Calculated properties

r²SCAN predicts that Ge_(1−x)Si_x (x = 50%) doped with 10^19.5 cm⁻³ Ga and grown at 820 °C (remark: an upper limit) has a base-10 logarithm of the compensating charge per cubic centimeter of 12.